{"compound": "Zr5In3Si", "space_group": "P63/mcm", "method": "r2SCAN+rVV10", "crystal density [g cm⁻³]": 7.17, "ΔE vs. competing phases [meV/atom]": 24, "cohesive energy [eV per atom]": 5.30, "DOS(E_F) [per eV per atom]": 0.58}